First-principles data

- Co2Mn3Ti(PO4)6 (space group P1): r²SCAN+U elastic constant (C24) -0.8 GPa, elastic constant (C25) 15.3 GPa, elastic constant (C26) -1.4 GPa, elastic constant (C34) -1.1 GPa, elastic constant (C35) 11.4 GPa, elastic constant (C36) -1.8 GPa
- AuRhSe$_{4}$ (space group C2/m): r²SCAN absorption of a small sphere in water (400 to 700 nm) 12 μm²/μm³, absorption of a small sphere in water (700 to 1350 nm) 2.9 μm²/μm³